{"compound": "Zr2TiAuN", "space_group": "P4/mmm", "method": "PBEsol", "frequency of the lowest Γ-point optical mode (negative values denote imaginary frequencies) [1/cm]": 97.17}
{"compound": "TiIrGe", "space_group": "P-6m2", "method": "HSE06", "D(E) averaged from about 0.2 eV below to about 0.2 eV above E_F [states/eV per atom]": 0.493, "Fermi-surface average of v_F [10⁵ m/s]": 5.687}